DFT results

rev-vdW-DF2 gives N absorbed interstitially just beneath the NiSi(010) surface with Ni/Si termination (lattice parameters b < a < c, adsorbed N at 5.2 atoms/nm² (3 per cell), the weakest-bound one placed in its lowest-energy site 2.15 to 4.3 Å deep, others left on the surface) a lowest of the three vibrational frequencies of N (host atoms fixed) of 440 cm^-1, a N local vibrational mode (LVM) frequency, middle of three, host frozen of 523 cm^-1 and a highest of the three vibrational frequencies of N (host atoms fixed) of 713 cm^-1.
r2SCAN meta-GGA predicts that a single N atom inserted into amorphous Mo2C (single cell, lowest-energy configuration, local environment Mo (2.06, 2.10, 2.11, 2.13, 2.13, 2.24 Å)) (remark: a learned potential made the glass) has a lowest of the three N vibrational frequencies with host atoms fixed of 491 cm^-1, a vibrational wavenumber of N in the frozen host (intermediate of three modes) of 570 cm^-1 and a highest of the three N vibrational frequencies with host atoms fixed of 615 cm^-1.